{"compound": "ScNa3Cl6", "space_group": "P21/c", "method": "r2SCAN", "largest phonon frequency in the Brillouin zone [cm⁻¹]": 360, "maximum longitudinal phonon frequency at the Gamma point [cm⁻¹]": 360, "phonon band center [cm⁻¹]": 153, "equivalent Debye temperature for the first phonon frequency moment [K]": 294, "largest gap in the phonon spectrum [cm⁻¹]": 32, "vibrational zero-point energy [meV per atom]": 28.5}
{"compound": "RuGa2Sr6O12", "space_group": "C2/m", "method": "r2SCAN", "remark": "may be too low, without LO-TO splitting", "largest phonon frequency in the Brillouin zone [cm⁻¹]": 757}
{"compound": "AuAg3O2", "space_group": "R-3m", "method": "r2SCAN", "largest phonon frequency in the Brillouin zone [cm⁻¹]": 591, "maximum longitudinal phonon frequency at the Gamma point [cm⁻¹]": 591, "phonon band center [cm⁻¹]": 218, "equivalent Debye temperature for the first phonon frequency moment [K]": 418, "largest gap in the phonon spectrum [cm⁻¹]": 162, "vibrational zero-point energy [meV per atom]": 40.5}
{"compound": "AgInTeSe", "space_group": "I212121", "method": "r2SCAN+rVV10", "largest phonon frequency in the Brillouin zone [cm⁻¹]": 211, "maximum longitudinal phonon frequency at the Gamma point [cm⁻¹]": 211, "phonon band center [cm⁻¹]": 111, "equivalent Debye temperature for the first phonon frequency moment [K]": 214, "largest gap in the phonon spectrum [cm⁻¹]": 11, "vibrational zero-point energy [meV per atom]": 20.7}
{"compound": "marcasite-type RuTe2", "space_group": "Pnnm", "method": "r2SCAN", "largest phonon frequency in the Brillouin zone [cm⁻¹]": 267, "maximum longitudinal phonon frequency at the Gamma point [cm⁻¹]": 267, "phonon band center [cm⁻¹]": 164, "equivalent Debye temperature for the first phonon frequency moment [K]": 315, "largest gap in the phonon spectrum [cm⁻¹]": 0, "vibrational zero-point energy [meV per atom]": 30.6}
{"compound": "scheelite-type europium(II) molybdate", "method": "r2SCAN", "remark": "may be too low, without LO-TO splitting", "largest phonon frequency in the Brillouin zone [cm⁻¹]": 829}
{"compound": "V3MoO6", "space_group": "R3", "method": "r2SCAN+U", "largest phonon frequency in the Brillouin zone [cm⁻¹]": 671, "phonon band center [cm⁻¹]": 368, "equivalent Debye temperature for the first phonon frequency moment [K]": 707, "largest gap in the phonon spectrum [cm⁻¹]": 13, "vibrational zero-point energy [meV per atom]": 68.5, "cv at 298 K [J/g·K]": 0.550}
{"compound": "CuFe2O10P2", "space_group": "P21/c", "method": "r2SCAN+U", "remark": "has imaginary modes; may be too low, without LO-TO splitting", "largest phonon frequency in the Brillouin zone [cm⁻¹]": 1077}
{"compound": "gallium antimonate (GaSbO4)", "space_group": "P21/c", "method": "r2SCAN", "largest phonon frequency in the Brillouin zone [cm⁻¹]": 806, "phonon band center [cm⁻¹]": 406, "equivalent Debye temperature for the first phonon frequency moment [K]": 779, "largest gap in the phonon spectrum [cm⁻¹]": 0, "vibrational zero-point energy [meV per atom]": 75.5, "cv at 298 K [J/g·K]": 0.421}
{"compound": "Zn5Te4S", "space_group": "Imm2", "method": "r2SCAN+rVV10", "largest phonon frequency in the Brillouin zone [cm⁻¹]": 313, "maximum longitudinal phonon frequency at the Gamma point [cm⁻¹]": 313, "phonon band center [cm⁻¹]": 143, "equivalent Debye temperature for the first phonon frequency moment [K]": 275, "largest gap in the phonon spectrum [cm⁻¹]": 20, "vibrational zero-point energy [meV per atom]": 26.6}
{"compound": "CoCaF6", "space_group": "R-3", "method": "r2SCAN+U", "largest phonon frequency in the Brillouin zone [cm⁻¹]": 698, "maximum longitudinal phonon frequency at the Gamma point [cm⁻¹]": 698, "phonon band center [cm⁻¹]": 311, "equivalent Debye temperature for the first phonon frequency moment [K]": 598, "largest gap in the phonon spectrum [cm⁻¹]": 92, "vibrational zero-point energy [meV per atom]": 57.9}
{"compound": "FeB2O4", "space_group": "P-1", "method": "r2SCAN+U", "largest phonon frequency in the Brillouin zone [cm⁻¹]": 1224, "maximum longitudinal phonon frequency at the Gamma point [cm⁻¹]": 1220, "phonon band center [cm⁻¹]": 598, "equivalent Debye temperature for the first phonon frequency moment [K]": 1146, "largest gap in the phonon spectrum [cm⁻¹]": 0, "vibrational zero-point energy [meV per atom]": 111.1}